Simulation summary

Q: What does RPBE give for MeSH adsorbed on bare RuAl(110) (undissociated, 1.00 molecules/nm²) (remark: the same calculation in r2SCAN+rVV10 missed its lab check; at best metastable, as a reacted form is lower in r2SCAN+rVV10)?
A: The electronic adsorption energy ΔE_ads, exothermic negative is -0.82 eV.

Task: estimate the PBEsol (partly with r²SCAN force constants) + T-matrix and Boltzmann transport result for an iron-on-germanium substitution (Fe_Ge) in zinc-blende Ge0.5Si0.5 (ordered model, charge q = 0, n_def = 1×10²⁰ cm⁻³) (remark: the same calculation in r2SCAN missed its lab check; from a small supercell, whose images affect the defect strongly; the real, disordered material conducts heat much less well).
Answer: average inverse relaxation time for phonon-defect scattering at 0.5 THz 0.021 ns⁻¹, average inverse relaxation time for phonon-defect scattering at 1 THz 0.35 ns⁻¹, average inverse relaxation time for phonon-defect scattering at 1.5 THz 1.8 ns⁻¹, average inverse relaxation time for phonon-defect scattering at 2 THz 7.6 ns⁻¹, average inverse relaxation time for phonon-defect scattering at 3 THz 44 ns⁻¹ and average inverse relaxation time for phonon-defect scattering at 4 THz 49 ns⁻¹